## cubic Lu4C3 (No. 220)
DFT (r2SCAN) results
formation energy: -0.50 eV per atom

## rhombohedral TmB2C (No. 166)
DFT (r2SCAN) results
formation energy: -0.58 eV per atom